Simulation summary

PBE+D3(BJ) run on ordered SnS1.5Se0.5 [P3m1, No. 156], point defect Se(S)^{0} (site 3 of 6), supercell size: 36 atoms finished: theoretical largest spacing between adjacent energy levels near the Fermi level = 0.574 eV, theoretical energy separation between the highest filled and lowest empty states = 0.574 eV
DFT-LDA run on ordered CuCl0.5Br0.5 [P2_13, No. 198] finished: unit cell dimension a = 6.503 Å